According to r2SCAN-L, Cu2HgGeSSe3 (No. 8) (remark: doubtful: it includes the strain energy of another functional's geometry) has an E_form of -0.3 eV atom⁻¹. According to OFR2, Y3Pt2AuZn3 (No. 189) (remark: doubtful: it includes the strain energy of another functional's geometry) has an E_form of -0.9 eV atom⁻¹.